DFT (r2SCAN) predicts that Pt3Mg2O8 [P63mc, hexagonal] (temperature: 300) has a c-axis lattice thermal conductivity at 300 K from the Boltzmann transport equation with r2SCAN of 7.32 W/m-K.
an optimally tuned hybrid with spin-orbit coupling gives Be5Te4S [I-4, tetragonal] a calculated energy band gap of 2.96 eV.
DFT (r2SCAN) gives InAgMg2 [P4/mmm, tetragonal] a ρ_calc of 5.51 g/cm^3, an energy relative to the most stable decomposition products of 10 meV per atom, a crystal binding energy relative to isolated atoms of 2.34 eV/atom and a DOS at EF of 0.34 per eV per atom.
hybrid DFT (HSE06) gives BaC2O5 [Cm, monoclinic] an optical permittivity ε_opt of 2.45, a lowest Γ-point optical vibrational wavenumber of 46 1/cm and a highest Γ-point phonon frequency including LO–TO splitting of 1863 1/cm.
DFT (r2SCAN) gives the GaPdLi (0001) surface [P-3m1, trigonal] a work function φ of 3.42 eV.
DFT (r2SCAN) gives the BaSO3 (11-20) surface [R3m, rhombohedral] a surface energy of 0.27 J/m^2.
hybrid DFT (HSE06) gives Si2O3Br2 [C2, monoclinic] a calculated min. direct gap of 6.02 eV and a calculated SOC-corrected band gap of 5.87 eV.
Meep, on r²SCAN+rVV10 gives Bi3Ga8Sb5 [P1, triclinic] (remark: a lower bound) a WGP ER (λ = 365 nm) of 67.6 dB.